According to PBEsol ΔSCF on r2SCAN geometries, a Mo atom (bonded to 1 O at 2.14 Å, 8 Mo at 2.64 to 3.17 Å and 1 Nb at 3.13 Å; bonded to the added Nb; in the electrode's outer plane) at Nb on Al's site (2.1 Å into the amorphous Al2O3 from the electrode's outer plane) in a stack of Mo(110)/a-Al2O3/Mo(110) (+6.2 O/nm²) (remark: atoms' shifts narrowly missed their lab check; one small model of the interface; the stack has a lower, rebuilt form) has a defect-induced shift in the Mo 3d binding energy of the same atom of -0.12 eV, an initial-state contribution to the Mo 3d core-level shift relative to the same atom without the defect of -0.11 eV and a contribution of final-state screening to the molybdenum 3d XPS shift compared with the same atom without the defect of -0.01 eV.
At the HSE06 ΔSCF on r2SCAN geometries level, a fluorine-on-sulfur substitution in molybdenite (MoS2) in P6_3/mmc (2H polytype, at the measured lattice, charge -1, atom: Mo with 1 F at 2.16 Å and 5 S at 2.39 to 2.41 Å, 2.2 Å from the defect) (remark: such values missed their lab check, which had only other elements) shows a Mo 3d core-electron binding energy shift (ΔCEBE) relative to the pristine lattice of -0.32 eV.